Calculated properties

We ran r2SCAN+rVV10 on anti-PbO-type cobalt monoselenide and found that its magnetic moment is 0.0 Bohr magnetons per atom.
We ran r2SCAN meta-GGA on Mn2Pd6Pt in C2/m and found that its average volume of manganese atoms by Bader partitioning is 10.7 Å³, its average volume of palladium atoms by Bader partitioning is 15.8 Å³ and its average volume of platinum atoms by Bader partitioning is 18.1 Å³.
We ran r2SCAN meta-GGA on Ca2MnWN4 in Pmn21 and found that its distance to the convex hull is 21 meV/atom, its cohesive energy per atom is 5.35 eV atom⁻¹, its D_calc is 5.10 g/cm3 and its formation energy per atom including spin-orbit coupling is -1.031 eV atom⁻¹.
When chalcopyrite LiInSe2 in I-42d is calculated with r2SCAN+rVV10, the Vzz at the Li nucleus is 0.023 ×10²¹ V/m², the lithium electric field gradient (EFG) asymmetry parameter is 0.00, the Li quadrupolar coupling constant CQ (absolute value) is 0.022 MHz, the Li NQR frequency ν_NQR (highest line) is 0.011 MHz, the Vzz at the In nucleus is 0.148 ×10²¹ V/m² and the indium electric field gradient (EFG) asymmetry parameter is 0.00.
When triclinic AuPtCl4 in P-1 is calculated with r2SCAN+rVV10, the effective mass of holes in the a direction is 0.45 m₀, the hole effective mass mh* at 17° from the (001) normal is 10 m₀ and the hole mass 23° off [1−10] is 32 m₀.
When orthorhombic HgBiCsTe3 in Cmcm is calculated with r2SCAN+rVV10, the energy offset between the first and second valence bands is 0.01 eV.
We ran r2SCAN meta-GGA on tetragonal CuNa2KO2 in I4mm and found that its Na quadrupolar coupling constant CQ (absolute value) is 5.38 MHz, its Na NQR frequency ν_NQR (highest line) is 3.00 MHz, its Vzz at the Cu nucleus is -10.7 ×10²¹ V/m², its copper electric field gradient (EFG) asymmetry parameter is 0.00, its Cu quadrupolar coupling constant CQ (absolute value) is 57.0 MHz and its Cu NQR frequency ν_NQR (highest line) is 28.5 MHz.
When tetragonal PtMn2Nb in P4/mmm is calculated with r2SCAN meta-GGA, the ε″ (interband, 0.5 eV) is 19, the ε″ (interband, 0.75 eV) is 21, the ε″ (interband, 1 eV) is 29, the ε″ (interband, 1.25 eV) is 37, the ε″ (interband, 1.5 eV) is 37 and the ε″ (interband, 2 eV) is 29.